Calculated properties

## ZnGa2Te2Se2 (space group P1)
r²SCAN+rVV10 and r²SCAN results
wavenumber ν̃ of the most intense IR line: 197 cm-1
intensity of the strongest IR band: 212 km/mol
sum of IR intensities: 1260 km/mol
highest polar LO phonon frequency: 259 cm-1